Calculated properties

DFT-PBEsol gives MgNa2SnSSe3 [Cm] (remark: without LO-TO splitting) a highest Γ-point phonon frequency of 322 cm^-1.

r²SCAN+SOC gives Au1 Co1 Sr4 [P4/mmm] a net magnetization of 0.1 μ_B/atom.

DFT-r2SCAN gives Cu2 Ge3 O8 [C2/m] (remark: not the ground state) a Γ-point frequency of the computational cell's topmost phonon branch of 735.1 cm^-1.

DFT-r2SCAN gives Y2IrCuC [P4/mmm] a theoretical density of 7.888 g/cm3, an avg. NN distance r_NN of 2.381 Å, a unit-cell edge length a of 4.955 Å, a c-axis lattice parameter of 3.820 Å and a mean distance between the copper site and the 22 closest atoms of 3.573 Å.

DFT-r2SCAN gives LaHfPd2 [P4/mmm] a ΔH_f of -0.7 eV/atom.

DFT (LDA) predicts that Cu2 S3 Se1 Si1 Sr1 [P1] has a m_e* of 0.43 m_e.

HSEsol gives Cd2 Mg3 S3 Se2 [Imm2] a calculated minimum direct band gap of 2.775 eV and a directional harmonic mean hole mass ⟨1/m_h*⟩⁻¹ of 0.523 m_e.

DFT-PBEsol predicts that F6 Pb1 Zn1 [R-3] (remark: without LO-TO splitting) has a highest Γ-point phonon frequency of 522 cm^-1.